ZrO$_2$ in the monoclinic P21/c structure with 6.25% O-site vacancies, uncompensated, stress-free, Zr32O60 cell
functional: r²SCAN+rVV10
mean Z* of Zr: 5.09 e
mean Z* of O: -2.71 e